We ran r²SCAN on Mn-substituted 4H-SiC (P63mc, dopant concentration 7.6×10²⁰ cm⁻³, 1.56% of Si positions) (uncharged dopants in a regular array, each on a quasi-cubic site next to 4 carbon atoms, r2SCAN lattice as before doping, 3m symmetry at the dopant, SOC ignored) (remark: not checked against measurements; another form is close in energy, and other methods may prefer it) and found that its percentage contribution of manganese to the conduction band minimum (CBM) is 20 % and its conduction band edge spin splitting (minority minus majority) is -0.199 eV.
We ran HSE06 on r2SCAN geometries on GaN (P63mc) with Mn on 2.78% of the Ga sites (1.2×10²¹ cm⁻³) (periodic array of neutral dopants, at the undoped r2SCAN lattice, site symmetry 3m, no spin-orbit coupling) (remark: not checked against measurements) and found that its percentage contribution of manganese to the conduction band minimum (CBM) is 0.4 % and its conduction band edge spin splitting (minority minus majority) is 0.019 eV.